Computed values

Calculations on a neutral cobalt-on-chlorine antisite defect (Co_Cl) in a sheet of CoCl2 (36-site supercell, μ_Cl at the Cl-rich limit) with PBE yield a defect formation enthalpy ΔHf of 5.4 eV.
Calculations on a neutral oxygen vacancy (V_O) (site 3 of 4) in orthorhombic Sn2GeSiO8 in Cmm2, #35 (24-atom host supercell) with PBE yield a calculated maximum bandgap in the neighbourhood of the Fermi energy of 1.568 eV and a calculated energy gap between occupied and unoccupied states of 1.568 eV.
Calculations on the (110) full-Heusler MnCo2Si surface (5.9 Å slab) with PBE yield an electron work function of 4.5 eV.
With PET-MAD-S 1.6 (machine-learned potential), we obtain for the (11-20) trigonal Si2GeSn surface in P3m1, #156 (6.1 Å layer with hydrogen surface passivation) an E_surf with the bulk solid and H2 molecules as reference states of 0.285 J/m².